Calculations on a F substitutional on O paired with an Al substitutional on Ti in anatase TiO2 (charge +1, spin 1/2, about C1 symmetry, nucleus: O with 3 Ti at 1.91 to 2.00 Å, 2.71 Å from the atom with the most spin) with HSE06 (remark: a lower, rearranged state exists) yield an isotropic hyperfine interaction with the oxygen-17 nucleus of -9.02 MHz, a ¹⁷O dipolar hyperfine coupling T (A∥ = a_iso + 2T) of -6.89 MHz, a ¹⁷O nuclear quadrupole coupling e²Qq/h of -1.18 MHz, an electric field gradient asymmetry parameter of 0.81, a site spin magnetisation (Voronoi-cell integration) of 0.039 electrons and an atomic s spin population ρs (PAW sphere) of 0.001 electrons.